DFT results

Crystal & Symmetry & System & lab value & Theory & Remark & Result \\
\hline
MgCu5 & P-62m & - & - & r2SCAN meta-GGA & - & V/N 12.5 Å³/atom \\
CuBr (cuprous bromide) & P6_3mc & under an applied pressure of 3 GPa & CuBr (F-43m) at ambient pressure: electron mass = 0.28 m_e (from exciton shifts and reduced mass 0.23, exciton band shift ratio) & GLLB-SC & - & electron effective mass 0.20 m0 \\
B2 TiRu & Pm-3m & - & a = 3.067 Å (B2) & r2SCAN meta-GGA & - & lattice parameter along the a axis 3.070 Å; ρ 8.549 g/cc; mean distance to the closest neighbouring atom 2.659 Å; shortest Ru–X distance (X in the first shell) 2.659 Å; maximum distance from Ru to its first-shell neighbors 2.659 Å \\
Cu2ZnGeSTe3 & Cm & - & - & DFT (PBEsol) & - & formation enthalpy -0.20 eV per atom \\
ScNiBi2 & P4/nmm & - & - & PBEsol+DMFT & - & maximum long-time d-shell magnetic moment in the paramagnetic phase 0.060 μ_B; largest instantaneous d-electron local moment 0.938 μ_B; quasiparticle mass enhancement 1/Z 1.118 \\
ScHfPb & P4/nmm & - & - & DFT (PBEsol) & - & V/N 23.3 Å³/atom \\
MnPdSeS3 & Cm & - & - & r²SCAN+rVV10 & - & formation enthalpy -0.54 eV per atom \\
Hf5CrN6 & C2/m & - & - & HSEsol & not the ground state & calculated band gap 0.00 eV \\
Mo2IrCo & P4/mmm & - & - & HSE06 hybrid DFT & doubtful: it includes the strain energy of another functional's geometry & formation enthalpy 0.05 eV per atom \\
KSc2Cl6 & P-31m & - & - & r2SCAN meta-GGA & - & electronic density of states near the Fermi level (within about 0.2 eV) 1.025 states/eV per atom \\
Ga5Al3AsSb7 & Pmm2 & - & - & r2SCAN meta-GGA & - & calculated band gap 0.56 eV \\
RbNaMnH6 & F-43m & - & - & WC & - & V/N 14.1 Å³/atom \\
Co3Pt5 & P4/mmm & - & - & PET-OMat-S (machine-learned potential) & without LO-TO splitting & maximum zone-center phonon frequency (no LO-TO splitting) 238 1/cm \\
In6Se5S & P3m1 & - & - & PET-OMAD-S+D3(BJ) (machine-learned potential) & - & formation enthalpy -0.45 eV per atom \\
InAl2C & P6_3/mmc & under an applied pressure of 2 GPa & - & DFT (PBEsol) & - & electronic density of states near the Fermi level (within about 0.2 eV) 0.133 states/eV per atom \\
RbScSSe & R3m & - & - & DFT (PBEsol) & - & Θ_D (elastic) 305.6 K \\